DFT results

trigonal Zr3S5Te [P3m1] by r²SCAN+D3(BJ)-ATM -> volume 24.2 Å³ per atom
orthorhombic La2Zn3Ge [Pmm2] by DFT (LDA) -> formation energy -0.50 eV per atom
trigonal Ba2Ni3 [P-3m1] by HISS -> density of states within about 0.4 eV of the Fermi level 0.599 states/eV per atom
cubic ordered Mg0.75Hg0.25S [P-43m], ε_biax = +1% in the (110) plane by DFT (r2SCAN) (remark: without LO-TO splitting) -> highest zone-center phonon 339 cm⁻¹